Computed values

vdW-DF-cx gives a neutral Sb antisite on the As site (SbAs) in In<sub>4</sub>Sb<sub>3</sub>As (space group #215) (32-atom cell, from the pure elements) (remark: doubtful: it includes the strain energy of another functional's geometry) a formation enthalpy of 0.23 eV.
DFT-PBEsol gives a neutral vacant Hg site (VHg) in CdHg<sub>3</sub>Te<sub>4</sub> (space group #215) (32-atom cell, from the pure elements) (remark: doubtful) a formation enthalpy of 1.40 eV.
DFT-PBEsol gives a neutral vacant B site (VB) (next to 1 As and 3 Sb) in B<sub>2</sub>SbAs (space group #160) (32-atom cell, from the pure elements) a formation enthalpy of 0.50 eV.
DFT-PBEsol predicts that a neutral vacant O site (VO) in cubic antiperovskite Ca<sub>3</sub>SnO (35-atom cell, from the pure elements) has a formation enthalpy of 6.77 eV.
MACE-MPA-0 (machine-learned potential) predicts that a neutral In antisite on the Al site (InAl) in InGa<sub>2</sub>AlO<sub>6</sub> (space group #146) (40-atom cell, from the pure elements) has a formation enthalpy of 4.20 eV.
DFT-r2SCAN predicts that a neutral vacant Si site (VSi) in stishovite (SiO<sub>2</sub>) (space group #136) (24-atom cell, Si-rich) (remark: doubtful: it includes the strain energy of another functional's geometry) has a formation enthalpy of 14.97 eV.
AM05 gives a neutral Cu interstitial defect (Cu<sub>i</sub>) in Ge<sub>2</sub>BiSb<sub>3</sub>Te<sub>8</sub> (space group #6) (28-atom cell, from the pure elements) (remark: doubtful: it includes the strain energy of another functional's geometry) a formation enthalpy of 0.91 eV.
DFT-PBEsol predicts that a neutral vacant Hf site (Va<sub>Hf</sub>) in C15 HfV<sub>2</sub> (24-atom cell, V-rich) has a formation enthalpy of 3.62 eV.
DFT-r2SCAN gives a neutral vacant Lu site (VLu) in B2 MgLu (32-atom cell, Mg-rich) a formation enthalpy of 1.54 eV.
DFT-r2SCAN gives a neutral vacant Sn site (VSn) (site 1 of 2) in Sn<sub>3</sub>GeO<sub>8</sub> (space group #65) (24-atom cell, from the pure elements) (remark: doubtful: it includes the strain energy of another functional's geometry) a formation enthalpy of 12.27 eV.
SevenNet-l3i5+D3(BJ) (machine-learned potential) predicts that a neutral As vacancy (site 6 of 7) in Ga6AlAs7 (space group Cm) (42-atom cell, from the pure elements) has a formation enthalpy of 2.65 eV.
MACE-MPA-0 (machine-learned potential) predicts that neutral Rb on the K site in RbKBrI (space group P4/mmm) (32-atom cell, μ_i = μ_i(pure element)) has a formation enthalpy of -0.01 eV.